Calculated properties

## CaLaAgHgO4 in P2/c
r2SCAN meta-GGA results
density: 6.24 g/cc
energy above the lowest-energy combination of other phases: 17 meV per atom
atomisation energy per atom: 4.73 eV per atom

## Co2RuAl3 in P-3m1
r2SCAN meta-GGA results
r.m.s. velocity on the Fermi surface: 6.87 10⁵ m/s
a-axis plasma frequency: 5.22 eV
plasma frequency along the b axis: 5.22 eV
Drude plasma frequency for E ∥ c: 4.78 eV

## Sr3ONF in Pnma, (001) surface
G0W0@r2SCAN, with the vacuum from r2SCAN results
ionization energy (G0W0): 3.64 eV
depth of the G0W0 quasiparticle conduction band edge below the vacuum level: 0.34 eV

## Ca6HfO8 in #225, neutral oxygen vacancy (V_O)
r2SCAN meta-GGA results
change in total supercell magnetisation on introducing a vacancy: 0.00 μB

## Ag5MnSb2 in #25
r2SCAN meta-GGA results
shear modulus: 13 GPa
E: 37 GPa

## MoO7Te2 in #14
r2SCAN+rVV10 results
bulk elastic modulus: 39 GPa

## Gd2V2O2Se3 in P3m1
r2SCAN meta-GGA results
density: 6.90 g/cc
energy above the lowest-energy combination of other phases: 11 meV per atom
atomisation energy per atom: 5.72 eV per atom

## Cu12Sb4Se13 in #217
r2SCAN meta-GGA results
remark: the magnetic order is undecided
magnetic moment per atom: 0.1 μ_B/atom